Compound & Case & Method & Remark & Mean static electronic polarisability [Å3] \\
\hline
gaseous SnCl3(OSiMe3) & name: trichloro(trimethylsiloxo)tin & ωB97M-V without VV10//ωB97X-D3(BJ) & not checked against measurements & 21.0 \\
gaseous WOCl4(AsH3) & name: (arsine)tetrachlorooxotungsten & ωB97M-V without VV10//ωB97X-D3(BJ) & not checked against measurements & 20.6 \\
gaseous SnH2(thf) & name: dihydrido(tetrahydrofuran)tin & ωB97M-V without VV10//ωB97X-D3(BJ) & not checked against measurements & 15.2 \\
gaseous RhHCl2 & name: dichlorohydridorhodium & ωB97M-V without VV10//ωB97X-D3(BJ) & not checked against measurements; a ground state's spin is unsure & 10.5 \\
gaseous WF2Cl & name: chlorodifluorotungsten & ωB97M-V without VV10//ωB97X-D3(BJ) & not checked against measurements & 7.91 \\
gaseous RuBr(CO)3 & name: bromotricarbonylruthenium & ωB97M-V without VV10//ωB97X-D3(BJ) & not checked against measurements & 15.7 \\
gaseous TiF(NH3) & name: amminefluorotitanium & ωB97M-V without VV10//ωB97X-D3(BJ) & not checked against measurements; a ground state's spin is unsure & 16.2 \\
gaseous RuMeCl2 & name: dichloro(methyl)ruthenium & ωB97M-V without VV10//ωB97X-D3(BJ) & not checked against measurements & 12.4 \\